{"compound": "Al2Sc5N7", "space_group": "#12", "method": "DFT (PBE)", "average nearest-neighbor distance at the 6-coordinate Al site [Å]": 2.147}
{"compound": "ordered Cd0.75Zn0.25Se", "space_group": "#215", "method": "HSE06@PBE", "calculated direct band gap [eV]": 1.431}
{"compound": "Ti2NbHfO8", "space_group": "#21", "method": "TPSS", "remark": "doubtful: it includes the strain energy of another functional's geometry", "formation energy from the elements [eV/atom]": -2.98}
{"compound": "ordered ZnSn0.5Ge0.5O3", "space_group": "#146", "method": "DFT (PBEsol)", "remark": "doubtful", "hole effective mass (harmonic mean over directions) [m_0]": 2.459}
{"compound": "ordered MoTe1.5S0.5", "system": "two-dimensional structure, biaxial strain ε∥ = +4.8%", "method": "SevenNet-0 (machine-learned potential)", "min. optical phonon freq. at Γ (imag. as negative) [1/cm]": 58.58}
{"compound": "PbSnBa2O6", "space_group": "#123", "method": "MACE-MPA-0 (machine-learned potential)", "polycrystalline shear modulus in the Voigt-Reuss-Hill approximation [GPa]": 65.27, "Young's modulus E in the Hill approximation [GPa]": 164.3, "Poisson's ratio from the Hill-averaged bulk and shear moduli": 0.258, "longitudinal wave speed cL in a polycrystal [km s⁻¹]": 5.196, "S-wave velocity of the polycrystalline material [km s⁻¹]": 2.966, "elastic Debye temperature θD [K]": 392.8}
{"compound": "caesium lead bromide", "space_group": "#221", "system": "using the CsHgBr3 cell parameters", "method": "LAK", "me* [m_0]": 0.19}
{"compound": "Cu2AuI3", "space_group": "#156", "system": "+2.4% [11-20] uniaxial strain, lateral dimensions fixed", "method": "PBE+D3(BJ)", "remark": "doubtful: the differences between the cells may be largely numerical noise or rounding", "hole effective mass (harmonic mean over directions) [m_0]": 0.341}